compound; space group; system; method; electron affinity χ [eV]
γ-Ca2SiO4; Pnma; (010) surface, terminated by a half layer of Ca over O, from the bulk band edges; hybrid DFT (HSE06); 0.40